{"formula": "amorphous HfO2 at zero adsorbate coverage", "case": "etch step *HfBr2 + HBr(g) → *HfBr2-Br + H (on 1 O) (HBr splitting its H-Br bond; once the site has reacted with 2 HBr), 1.19 nm² cell", "xc": "rev-vdW-DF2//r2SCAN+rVV10", "remark": "not checked against measurements; a barrierless path may exist; a higher saddle may lie on the way; one patch of a glass that a learned potential made", "E_a from an intermediate [eV]": 1.36, "transition-state energy vs. reactants at infinite separation [eV]": -0.19}
{"formula": "monoclinic arsenic selenide", "sg": "P21/c", "case": "P_i", "xc": "r2SCAN+rVV10", "d_min(P–Se), q = +3 [Å]": 2.36, "d_min(P–Se), q = +1 [Å]": 2.25, "d_min(P–Se), q = 0 [Å]": 2.15, "d_min(P–Se), q = -1 [Å]": 2.20, "d_min(P–As), q = -3 [Å]": 2.31}
{"formula": "Pca2₁ ZrO2 with 6.25% K on cation sites, compensated by vacancies on 4.69% of O sites", "case": "stress-free, one quasi-random Zr30K2O61 cell", "xc": "r2SCAN+rVV10", "remark": "a more distorted form of the stress-free polar phase is lower", "average Z*_Born(K) [e]": 1.24, "average Z*_Born(Zr) [e]": 5.29, "average Z*_Born(O) [e]": -2.64}
{"formula": "formation of cyclo[CCHCH2CH2CHCHCHCH]* and H* from cyclo[CCH2CHCHCHCH2CH2CH]* on the Si termination of IrSi(011) (lattice constants b < a < c)", "xc": "harmonic transition-state theory on RPBE//rev-vdW-DF2", "base-10 logarithm of the forward reaction rate constant in s⁻¹ at 200 °C": 9.1, "base-10 logarithm of the forward reaction rate constant in s⁻¹ at 300 °C": 9.8, "base-10 logarithm of the forward reaction rate constant in s⁻¹ at 400 °C": 10.3, "log10 k_b (s⁻¹ per site, unit coverages) at 300 °C": 12.2}
{"formula": "MgAl2O4 spinel", "sg": "Fd-3m", "case": "interstitial N", "xc": "DD-RSH-CAM", "remark": "a lower state may be missing; a further charge may be stable; this method missed its lab check", "highest stable charge state [e]": 3, "lower end of the stable charge-state range [e]": -3}
{"formula": "isolated Ba⁰–Lu⁰ atom pair", "case": "lowest electronic state found, head-on collision, by centre-of-mass energy", "xc": "scalar-relativistic MP2", "remark": "not checked against measurements; less sure, as one determinant describes the pair poorly", "distance of closest approach r_0 at E = 1 eV [Å]": 2.658, "distance of closest approach r_0 at E = 10 eV [Å]": 1.894}
{"formula": "thermal ALD of Ru on Ru(0001) from Ru(chd)(CO)3, then O3, then H2", "case": "doses: 10 Pa for 2 s then 100 Pa for 10 s then 100 Pa for 10 s, with 5 s purges, chd: 1,3-cyclohexadiene", "xc": "a mean-field microkinetic model on rev-vdW-DF2 (worse than guessing on published processes)", "remark": "this model missed its lab check; the model has no sink for the precursor's carbon, so any that stays limits growth; no sign that the precursor is stable; rests on which adsorbates are assumed to crowd each other; the precursor may go on decomposing, so the real window may end far lower; the film may be impure; by-products leave only because the model's crowding weakens their binding", "ALD window upper limit (scan range 50–400 °C) [°C]": 100}
{"formula": "Rh_3 on the (101) surface of α-cristobalite SiO2 bearing 4.9 F atoms per nm²", "case": "lowest form found, unreacted with the surface", "xc": "r2SCAN+rVV10", "remark": "this method missed its lab check; rests on an intact structure that is metastable against reacting with the surface; the flat form isn't level", "energy per metal atom referenced to the bulk phase of the metal [eV]": 3.59, "per-atom atomisation energy of the adsorbed cluster into gas-phase atoms, leaving the clean slab [eV]": 2.20}